DFT results

Calculations on CF2 on Ir(111) with one fcc-hollow O per four surface Ir atoms in a (2×2) arrangement (coverage 0.98 per nm², intact) with vdW-DF2 (remark: at best metastable, as a reacted form is lower in r2SCAN+rVV10) yield a closest bonding distance of adsorbate C to surface Ir of 1.90 Å.